First-principles data

DFT-PBEsol run on Co3CuAl4 (P4/mmm), +1.2% uniaxial strain along [100] finished: volume = 12 Å³ per atom
DFT (r2SCAN) run on YHfIr₂ (#123) finished: volume = 19 Å³ per atom
DFT (r2SCAN) run on Ni₂Mo₃O₈ (#186), -1% uniaxial strain along [0001] (remark: doubtful: a label or description may not fit the structure that was computed) finished: volume = 11 Å³ per atom
DFT-PBEsol run on Cr₃Ge (#223) finished: volume = 12 Å³ per atom
DFT (r2SCAN) run on IrMn₈ (#139) (remark: not the ground state; doubtful) finished: volume = 11 Å³ per atom
DFT (r2SCAN) run on Hf₃TaAl₂C₂ (#164) finished: volume = 16 Å³ per atom
hybrid DFT (HSE06) run on chalcopyrite CdSiP₂, -0.75% biaxial strain in the (001) plane finished: volume = 21 Å³ per atom
DFT-PBEsol run on YMgAl₄ (#216) finished: volume = 19 Å³ per atom